| compound | symmetry | method | incompressibility [GPa] |
|---|---|---|---|
| orthorhombic scandium bismuth telluride (Sc<sub>2</sub>BiTe) | Pbcm, orthorhombic | r2SCAN+rVV10 | 67 |